With HSE06//r2SCAN+rVV10, we obtain for the reaction O(g) → O(surface) on O-covered Ge(100) at 0.8 O atoms/nm², starting from the clean p(2×2) buckled-dimer surface (1.28 nm² cell) (remark: r2SCAN+rVV10 missed its lab check on metals; a rebuilt layer, which a real surface needn't reach) a mean reaction energy (from zero up to this coverage) of -4.98 eV.
With PBE0-D3(BJ)/SMD//B3LYP-D4, we obtain for the aqueous oxidation of the Si-Si bond of SiH(OSiH3)2-SiH3 (a cluster model of silicon's native oxide) by peracetic acid (3 further explicit waters, etchant at 1 mol/L, multistep oxidation) (remark: this method missed its lab check; the change with temperature is unreliable) a log10 of the Eyring rate per bond in s⁻¹ (80 °C, 1 mol/L of etchant) of 0.5.